First-principles data

Task: estimate the r2SCAN result for Zn3SSeTe [Imm2].
Answer: theoretical density 5.133 g/cc, average distance from each atom to its closest neighbor 2.446 angstrom, cell length a 4.059 angstrom, cell parameter along the b axis 4.060 angstrom, unit-cell parameter c 17.07 angstrom and average nearest-neighbor distance at the 4-coordinate Zn site 2.482 angstrom